First-principles data

At the r2SCAN+D3(BJ)-ATM level, K2TlPO4 (Imm2) shows a formation energy of -2.17 eV per atom.
At the WC level, NaScAs2O7 (C2) shows a formation energy of -1.93 eV per atom.
According to r²SCAN, GePdNi₂Si₂ (#99) has a formation energy of -0.24 eV per atom.
According to r²SCAN, LaZnGa (P63/mmc) has a formation energy of -0.60 eV per atom.